Computed values

SmSF (001) (P4/nmm) with a SrTiO$_3$ (100) (Pm$\bar{3}$m) overlayer; r2SCAN+rVV10; work of separation: 0.86 J/m²; shortest distance across: 2.62 Å; interface dipole: 0.46 eV
Fm-3m Ag(111) on P63/mmc La(0001); r2SCAN+rVV10; work of separation: 2.25 J/m²; shortest distance across: 2.99 Å; contact potential: 1.11 eV
P4/mcc TaTe4(100) on F-43m GaAs(110); r2SCAN+rVV10 (remark: this method failed a lab check: work of separation); work of separation: 0.40 J/m²
ZnS (110) (F$\bar{4}$3m) with a MoO$_3$ (100) (Pnma) overlayer; r2SCAN+rVV10; work of separation: 0.30 J/m²; shortest distance across: 2.20 Å; interface dipole: 0.36 eV
CaP (10$\bar{1}$0) (P$\bar{6}$2m) with a MgGeAs$_2$ (100) (I$\bar{4}$2d) overlayer; r2SCAN+rVV10; work of separation: 1.40 J/m²; shortest distance across: 2.35 Å; interface dipole: 1.07 eV
Fm-3m Li2Te(111) on P-3m1 ThCu2P2(0001); r2SCAN+rVV10; work of separation: 0.56 J/m²; shortest distance across: 2.60 Å; interface dipole: -0.99 eV
P-4m2 Si3Ge(110) [diamond structure (100)] on Fd-3m Ge(100), fit 2; r2SCAN+rVV10; work of separation: 2.75 J/m²; shortest distance across: 2.41 Å; interface dipole: 0.03 eV
LaSeF (10$\bar{1}$0) (P6$_3$/mmc) with a BaZrO$_3$ (100) (Pm$\bar{3}$m) overlayer; r2SCAN+rVV10; work of separation: 0.94 J/m²; shortest distance across: 2.39 Å; interface dipole: -1.43 eV
Sr (111) on VB (111); r2SCAN+rVV10; work of separation: 2.12 J/m²; work of adhesion (at most twice the metal's surface energy): 0.86 J/m²; contact angle: 0 degrees; spacing: 2.30 Å
Fm-3m SrS(100) on Fddd Sc2Te3(001); r2SCAN+rVV10; work of separation: 0.44 J/m²; shortest distance across: 2.56 Å; interface dipole: -1.54 eV
Ga$_2$O$_3$ (0001) (R$\bar{3}$c) with an AuZn (111) (Pm$\bar{3}$m) overlayer; r2SCAN+rVV10 (remark: this method failed a lab check: work of separation); work of separation: 1.56 J/m²
TaSi$_2$ (10$\bar{1}$0) (P6$_4$22) with a Co$_2$MnSi (110) (Fm$\bar{3}$m) overlayer; r2SCAN+rVV10; work of separation: 3.89 J/m²; shortest distance across: 2.21 Å; contact potential: 0.29 eV
LiBr (100) (Fm$\bar{3}$m) with an InPO$_4$ (011) (Cmcm) overlayer; r2SCAN+rVV10; work of separation: 0.69 J/m²; shortest distance across: 1.83 Å; interface dipole: 0.51 eV
F-43m BAs(110) on F-43m BeS(110); r2SCAN+rVV10; work of separation: 2.10 J/m²; shortest distance across: 1.98 Å; interface dipole: 0.95 eV
Fd-3m Lu2Ti2O7(110) on Pm-3m CsCl(110); r2SCAN+rVV10; work of separation: 0.53 J/m²; shortest distance across: 2.61 Å; interface dipole: 0.30 eV
R-3m Ti8C5(01-12) on Pm-3m YPd3(110); r2SCAN+rVV10; work of separation: 3.56 J/m²; shortest distance across: 2.06 Å; contact potential: -0.49 eV
ZnAl$_2$S$_4$ (110) (Fd$\bar{3}$m) with a Ge (110) (Fd$\bar{3}$m) overlayer; r2SCAN+rVV10; work of separation: 0.88 J/m²; shortest distance across: 2.29 Å; interface dipole: -0.53 eV
MgAl$_2$O$_4$ (111) (Fd$\bar{3}$m) with an InGaO$_3$ (0001) (P6$_3$/mmc) overlayer; r2SCAN+rVV10; work of separation: 2.23 J/m²; shortest distance across: 1.70 Å; interface dipole: 1.18 eV
P63/mmc MoS2(0001) on C2/m AlWO4(20-1); r2SCAN+rVV10; work of separation: 0.32 J/m²; shortest distance across: 2.96 Å; interface dipole: -0.13 eV
F-43m BP(110) on P41212 MgAs4(100); r2SCAN+rVV10; work of separation: 0.87 J/m²; shortest distance across: 2.07 Å; interface dipole: 0.90 eV
Y (0001) on Ti$_2$N (101); r2SCAN+rVV10; work of separation: 2.74 J/m²; work of adhesion (at most twice the metal's surface energy): 2.42 J/m²; contact angle: 0 degrees; spacing: 2.04 Å
Sr(111) on N-ended Ta2N(0001) (ε-Fe2N structure); r2SCAN+rVV10; work of separation: 2.08 J/m²; work of adhesion (at most twice the metal's surface energy): 0.86 J/m²; contact angle: 0 degrees; spacing: 1.80 Å
LaN (100) (Fm$\bar{3}$m) with a BaNb$_4$O$_6$ (001) (P4/mmm) overlayer; r2SCAN+rVV10 (remark: this method failed a lab check: work of separation); work of separation: 1.52 J/m²
RbCl (100) (Fm$\bar{3}$m) with a Ca$_3$PN (100) (Pm$\bar{3}$m) overlayer; r2SCAN+rVV10; work of separation: 0.43 J/m²; shortest distance across: 2.87 Å; interface dipole: 0.99 eV
Pd$_{13}$Te$_3$ (100) (Fd$\bar{3}$m) with a FeAl$_3$Si$_2$ (100) (Pbcn) overlayer; r2SCAN+rVV10; work of separation: 3.61 J/m²; shortest distance across: 2.30 Å; contact potential: -0.18 eV
Li$_3$P (0001) (P6$_3$/mmc) with a MnTiO$_3$ (0001) (R$\bar{3}$) overlayer; r2SCAN+rVV10; work of separation: 1.92 J/m²; shortest distance across: 1.92 Å; interface dipole: -0.39 eV
Sc$_5$Ge$_3$ (0001) (P6$_3$/mcm) with a NiGe (101) (Pnma) overlayer; r2SCAN+rVV10; work of separation: 3.15 J/m²; shortest distance across: 2.41 Å; contact potential: 2.56 eV
BiSe$_2$ (100) (C2/m) with a LaYO$_3$ (001) (Pnma) overlayer; r2SCAN+rVV10; work of separation: 1.09 J/m²; shortest distance across: 2.14 Å; interface dipole: -1.66 eV
GeO$_2$ (100) (P4$_2$/mnm) with a TaNi$_2$ (001) (I4/mmm) overlayer; r2SCAN+rVV10 (remark: this method failed a lab check: work of separation); work of separation: 1.52 J/m²
Im-3m Fe(100) on I-42m Ag2ZnSnS4(001); r2SCAN+rVV10 (remark: this method failed a lab check: work of separation); work of separation: 2.16 J/m²
Ag (110) (Fm$\bar{3}$m) with a RhTe (10$\bar{1}$0) (P6$_3$/mmc) overlayer; r2SCAN+rVV10; work of separation: 1.51 J/m²; shortest distance across: 2.81 Å; contact potential: 0.58 eV
PbSe (100) (Fm$\bar{3}$m) with a BaS$_3$ (001) (P$\bar{4}$2$_1$m) overlayer; r2SCAN+rVV10; work of separation: 0.29 J/m²; shortest distance across: 3.16 Å; interface dipole: 0.09 eV